First-principles data

PET-OMat-S (machine-learned potential) predicts that Al8NAs4Sb3 (P3m1) has a ΔHf of -0.24 eV/atom.

revPBE gives WTa₂C₃ (No. 12) (remark: doubtful: it includes the strain energy of another functional's geometry) a ΔHf of -0.36 eV/atom.

When PbS (Fm-3m) is measured, the formation enthalpy is -100.4 kJ/mol (298 K). r2SCAN+rVV10 predicts that galena (lead sulfide) (starting from the R3m structure) has a ΔHf of -0.74 eV/atom.

DFT-PBEsol gives GaInScN₃ (No. 8) a ΔHf of -0.76 eV/atom.